First-principles data

| Formula | Case | Theory | Remark | Thermochemical reaction threshold ΔE(0 K) [eV] |
|---|---|---|---|---|
| gas-phase ion-pair formation e⁻ + TaCl(NMe2) → TaCl⁺ + NMe2⁻ + e⁻ | - | PBE0-D3(BJ)//ωB97X-D3(BJ) | not checked against measurements; a ground state's spin is unsure | 11.17 |
| gas-phase dissociative electron attachment e⁻ + WMe5 → WMe4⁻ + CH3 | - | r2SCAN-D4//ωB97X-D3(BJ) | not checked against measurements | 1.63 |
| the gas-phase ion-pair formation e⁻ + AlH(NCO) → Al(NCO)⁺ + H⁻ + e⁻ | - | r2SCAN-D4//ωB97X-D3(BJ) | not checked against measurements | 9.98 |
| the gas-phase ion-pair formation e⁻ + GeMe2(NH2)2 → GeMe(NH2)2⁺ + CH3⁻ + e⁻ | - | PBE0-D3(BJ)//ωB97X-D3(BJ) | not checked against measurements | 9.18 |
| the gas-phase ion-pair formation e⁻ + RhBr(CO) → Rh(CO)⁺ + Br⁻ + e⁻ | - | r2SCAN-D4//ωB97X-D3(BJ) | not checked against measurements | 7.64 |
| gas-phase electron-impact dissociative ionization e + AuCl(CO) → Au(CO)⁺ + Cl + 2e | - | CCSD(T)//ωB97X-D3(BJ) | not checked against measurements | 12.14 |
| dissociative electron capture by SnH$_3$(CF$_3$) in the gas phase giving SnH$_3$ + CF$_3$⁻ | - | r2SCAN-D4//ωB97X-D3(BJ) | not checked against measurements | 1.09 |
| gas-phase dissociative ionization e⁻ + WO(OMe)2 → W(OMe)2 + O⁺ + 2 e⁻ | - | CCSD(T)//ωB97X-D3(BJ) | not checked against measurements; a ground state's spin is unsure | 20.97 |
| electron-induced cleavage of a free Ru(CO)(NH$_3$) molecule into neutral Ru(CO), the NH$_3$⁺ fragment ion and 2 outgoing electrons | - | CCSD(T)//ωB97X-D3(BJ) | not checked against measurements | 11.40 |
| the gas-phase dissociative ionization e⁻ + GaHBr → GaH⁺ + Br + 2 e⁻ | - | CCSD(T)//ωB97X-D3(BJ) | not checked against measurements | 10.77 |
| gas-phase dissociative ionization e⁻ + Si(vinyl)Cl2 → SiCl2 + C2H3⁺ + 2 e⁻ | - | r2SCAN-D4//ωB97X-D3(BJ) | not checked against measurements | 11.23 |
| reaction Te(SiH$_3$)$_2$(g) + e⁻ → Te(SiH$_3$)⁺(g) + SiH$_3$(g) + 2e⁻ | - | B2GP-PLYP-D3(BJ)//ωB97X-D3(BJ) | not checked against measurements | 11.16 |
| the gas-phase ion-pair formation e⁻ + HfOBr2 → HfBr2⁺ + O⁻ + e⁻ | - | r2SCAN-D4//ωB97X-D3(BJ) | not checked against measurements | 13.26 |
| gas-phase dissociative electron attachment e⁻ + NHiPr → NiPr + H⁻ | parent molecule: isopropylaminyl radical | CCSD(T)//ωB97X-D3(BJ) | not checked against measurements | 2.91 |
| dissociative (e,2e) reaction of gas-phase TeF leading to F⁺ and atomic Te | - | B2GP-PLYP-D3(BJ)//ωB97X-D3(BJ) | not checked against measurements | 20.80 |
| gas-phase dissociative ionization e⁻ + Mo(allyl)(CO) → Mo(allyl)⁺ + CO + 2 e⁻ | - | PBE0-D3(BJ)//ωB97X-D3(BJ) | not checked against measurements; a ground state's spin is unsure | 7.74 |
| dipolar dissociation (DD) channel e⁻ + VOCl$_3$ → Cl⁻ + [VOCl$_2$]⁺ + e⁻ (gas phase) | - | PBE0-D3(BJ)//ωB97X-D3(BJ) | not checked against measurements | 9.64 |
| gas-phase electron-impact dissociative ionization e + C$_2$H$_4$ → C$_2$H$_3$⁺ + H + 2e | parent molecule: ethylene | B2GP-PLYP-D3(BJ)//ωB97X-D3(BJ) | this method's mean absolute error is over its lab check's limit | 13.21 |
| gas-phase dissociative electron attachment e⁻ + Hacac → CH3C(CH)OH + CH3CO⁻ | parent molecule: acetylacetone (enol) | r2SCAN-D4//ωB97X-D3(BJ) | not checked against measurements | 4.35 |
| dissociative electron capture by gaseous CF$_3$CO to give CF$_2$CO + F⁻ | parent molecule: trifluoroacetyl radical | CCSD(T)//ωB97X-D3(BJ) | not checked against measurements | 0.51 |
| fragmentation of an isolated PH(SiH$_3$) molecule into PH⁻ and SiH$_3$ upon electron attachment | - | ωB97M-V//ωB97X-D3(BJ) | not checked against measurements | 1.87 |
| the gas-phase dissociative ionization e⁻ + Ru(CO)(PF3) → Ru(PF3) + CO⁺ + 2 e⁻ | - | PBE0-D3(BJ)//ωB97X-D3(BJ) | not checked against measurements; a ground state's spin is unsure | 15.90 |
| dissociative electron capture by gaseous TaO$_2$H to give TaO$_2$ + H⁻ | - | r2SCAN-D4//ωB97X-D3(BJ) | not checked against measurements | 2.26 |
| gas-phase ion-pair formation e⁻ + SnCl4(OMe2) → SnCl3(OMe2)⁺ + Cl⁻ + e⁻ | - | ωB97M-V//ωB97X-D3(BJ) | not checked against measurements | 6.80 |
| the gas-phase dissociative ionization e⁻ + WF4(OH) → WF4⁺ + OH + 2 e⁻ | - | B2GP-PLYP-D3(BJ)//ωB97X-D3(BJ) | not checked against measurements | 12.97 |
| reaction TeH(CF$_3$)(g) + e⁻ → TeH⁺(g) + CF$_3$(g) + 2e⁻ | - | CCSD(T)//ωB97X-D3(BJ) | not checked against measurements | 11.15 |
| the gas-phase dissociative electron attachment e⁻ + As(iPr)Cl2 → As(iPr)Cl + Cl⁻ | - | ωB97M-V//ωB97X-D3(BJ) | not checked against measurements | -0.25 |
| the gas-phase dissociative electron attachment e⁻ + IrF(CO)3 → Ir(CO)3 + F⁻ | - | r2SCAN-D4//ωB97X-D3(BJ) | not checked against measurements | 1.38 |
| gas-phase ion-pair formation e⁻ + MgMe(NH2) → MgMe⁺ + NH2⁻ + e⁻ | - | PBE0-D3(BJ)//ωB97X-D3(BJ) | not checked against measurements | 9.55 |
| the gas-phase dissociative ionization e⁻ + TeH(SMe) → TeH + SMe⁺ + 2 e⁻ | - | CCSD(T)//ωB97X-D3(BJ) | not checked against measurements | 11.24 |
| gas-phase electron-impact dissociative ionization AcOH + e⁻ → CH$_2$C(O)OH⁺ (rearranged) + H + 2e⁻ | parent molecule: acetic acid | r2SCAN-D4//ωB97X-D3(BJ) | - | 12.43 |
| gas-phase ion-pair process e⁻ + MoF$_5$(OH) → MoF$_5$⁺ + OH⁻ + e⁻ | - | PBE0-D3(BJ)//ωB97X-D3(BJ) | not checked against measurements | 11.22 |